Simulation summary

monoclinic Ca2GaTe4 (calcium gallium telluride) in P2_1/m, #11 by DFT-PBEsol => N(E) within ~0.4 eV of E_F 0.119 states/eV per atom
La2Au3Sn6 in I4mm, on the lattice of La2Cu3Sn6 by DFT-PBEsol => N(E) within ~0.4 eV of E_F 0.378 states/eV per atom
V6MnCo in Amm2 by DFT-r2SCAN => N(E) within ~0.4 eV of E_F 0.865 states/eV per atom, total energy with respect to the P4/mmm-ordered phase 4.065 meV/atom
orthorhombic Ag2 Mg1 Se4 Te1 in Imma, #74, ε_biax = -0.5% in the (010) plane by DFT-HSE06 => N(E) within ~0.4 eV of E_F 0.131 states/eV per atom
triclinic Al5 As5 Se1 Y1 in P1, #1 by DFT-r2SCAN => N(E) within ~0.4 eV of E_F 0.152 states/eV per atom
Nb5Ge3 in I4/mcm, at 10 GPa by HSEsol => N(E) within ~0.4 eV of E_F 0.325 states/eV per atom
NbW5Mo2 in P4/mmm by DFT-r2SCAN => N(E) within ~0.4 eV of E_F 0.416 states/eV per atom, total energy with respect to the I4/mmm-ordered phase 0.815 meV/atom
cubic AuCuSb (gold copper antimonide) in P2_13, #198 by DFT-r2SCAN => N(E) within ~0.4 eV of E_F 0.403 states/eV per atom
monoclinic Zn3N2 (zinc nitride) in C2/m, #12 by DFT-PBEsol => N(E) within ~0.4 eV of E_F 0.033 states/eV per atom
tetragonal Y2Cu4Sb5 (yttrium copper antimonide) in I4/mmm, #139 by DFT-HSE06 => N(E) within ~0.4 eV of E_F 0.255 states/eV per atom
orthorhombic Al1 Co2 Cu1 Ga1 Ti1 in Pmm2, #25, Pmm2-type order, 50% pairs of dissimilar atoms by DFT-r2SCAN => N(E) within ~0.4 eV of E_F 0.553 states/eV per atom
triclinic Cd2Sn2HgTe5 (cadmium tin mercury telluride) in P-1, #2 by DFT-r2SCAN => N(E) within ~0.4 eV of E_F 0.262 states/eV per atom